Simulation summary

Selenium at the phosphorus position in AlGaNP (space group R3m) (1/7 substitution) was studied in PBE (remark: doubtful: it includes the strain energy of another functional's geometry), where its ΔE_sub equals -0.35 eV.

Within SevenNet-l3i5+D3(BJ) (machine-learned potential), B substituting for Zn (next to 4 S) in CdZnSSe (space group R3m) (1 in 8) is found to have a ΔE_sub of 2.33 eV.

Within PBE, nitrogen at the oxygen position in CsOs2O6 (space group I4_1/amd) (1/24 substitution) (remark: doubtful: it includes the strain energy of another functional's geometry) is found to have a ΔE_sub of 2.14 eV.

Within MACE-MPA-0 (machine-learned potential), carbon at the nitrogen position (site 2 of 6) in Ga4ScAlN6 (space group Cm) (1/18 substitution) is found to have a ΔE_sub of 3.43 eV.

Within PBEsol, Au substituting for Mg in Ca2Mg3In (space group R-3m) (1 in 12) is found to have a ΔE_sub of -1.12 eV.

Mercury at the aluminum position (site 1 of 2) in Sc3GaAl2N6 (space group P1) (1/4 substitution) was studied in optB86b-vdW (remark: doubtful: it includes the strain energy of another functional's geometry), where its ΔE_sub equals 6.44 eV.

Gallium at the germanium position (site 2 of 4) in ordered Ge0.4Si0.6 (space group Imm2) (1/12 substitution) was studied in LDA (remark: doubtful: it includes the strain energy of another functional's geometry), where its ΔE_sub equals 0.43 eV.

Al substituting for Ni (next to 3 Au, 1 Cu, 6 Ni and 4 Sn) in Ni4AuCuSn2 (space group R-3m) (1 in 16) was studied in r2SCAN (remark: doubtful: it includes the strain energy of another functional's geometry), where its ΔE_sub equals 0.23 eV.

Ru substituting for Nb in VNbS4 (space group P-6m2) (1 in 4) was studied in LDA (remark: doubtful: it includes the strain energy of another functional's geometry), where its ΔE_sub equals 0.69 eV.

Phosphorus at the sulfur position in cooperite (platinum(II) sulfide) (biaxial ε∥ = -0.75% on (001), doping level 1/16) was studied in PBE (remark: doubtful: it includes the strain energy of another functional's geometry), where its ΔE_sub equals 0.14 eV.

Within PET-MAD-S 1.6 (machine-learned potential), gallium at the carbon position in Ge5C (space group I-4m2) (1/5 substitution) is found to have a ΔE_sub of -2.97 eV.

Within vdW-DF-cx, Li substituting for Pb (site 3 of 3) in Pb3ZrTi2O9 (space group P4mm) (1 in 6) (remark: doubtful: it includes the strain energy of another functional's geometry) is found to have a ΔE_sub of 0.51 eV.